a-SiO2 with an OH site density of 4.1 sites/nm², bis(cyclopentadienyl)cobalt adsorbed on a full inhibitor layer of (dimethylamino)trimethylsilane (bound by SiMe3(NMe2) + H* → SiC3H9* + C2H7N; 2.8 per nm²), cell footprint 1.45 nm², gas pressure set to 10 Pa
functional: transition-state theory on r2SCAN+rVV10
remark: not checked against measurements; one patch of a glass that a learned potential made; the slab has a lower form; with estimated vibrations
lg θeq for molecular adsorption at 250 °C, with no reactions considered: -8.0